| compound | case | method | remark | result |
|---|---|---|---|---|
| (101) surface of α-cristobalite SiO$_2$ with a single-silanol density of 4.9 nm⁻² | Hf atom (in C6H17HfN2S; bonded to 2 N and S, and to 2 O of the surface) of the adsorbed product of the step O-Hf(NEtMe)3* + H2S → O-Hf(NEtMe)2(SH)* + HNEtMe (earlier: Hf(NEtMe)4 binds at O-H and loses NEtMe as HNEtMe), coverage 0.61 × 10¹⁴ cm⁻² | r2SCAN on r2SCAN+rVV10 geometries | the product may have lower forms | Bader charge of Hf (ground state) 2.37 e; Bader charge of Hf (with the core hole, counting its charge) 2.37 e; adsorbate's gain of Bader electrons with the core hole (which overstates the charge transfer) 0.21 |
| hydroxylated (-111) face of monoclinic-phase HfO$_2$ bearing 2.3 terminal and 2.3 bridging OH groups per square nanometer | C atom (in C2H6In; bonded to 3 H and In; one of 2 alike) of the adsorbed product of the step O-H* + InMe3 → O-InMe2* + CH4, coverage 0.76 × 10¹⁴ cm⁻² | r2SCAN on r2SCAN+rVV10 geometries | the product may have lower forms | Bader charge of C (ground state) -0.35 e; Bader charge of C (with the core hole, counting its charge) -1.20 e; adsorbate's gain of Bader electrons with the core hole (which overstates the charge transfer) 0.14; range of the initial-state C 1s shifts over the like atoms (highest less lowest) 0.16 eV |
| interstitial boron just below the niobium (110) surface | B in its lowest-energy position at depths up to 2.15 Å, 1.6 atoms nm⁻² | rev-vdW-DF2 | - | height of B above the clean surface's top atoms -0.87 Å; distance from B to the nearest Nb 2.10 Å; Bader charge of B -1.34 e |
| O$_2$* → 2 O* on hfac-precovered Ru(0001) (1.3 hfac nm⁻²) | 1.59 nm² cell, hfac: hexafluoroacetylacetonate | optB88-vdW//rev-vdW-DF2 | the same calculation in rev-vdW-DF2 missed its lab check on clean surfaces' barriers; an adsorbed state may be short-lived; it may split as it lands; no saddle was found on the path | energy of the proposed path's top above the adsorbed reactant 0.00 eV |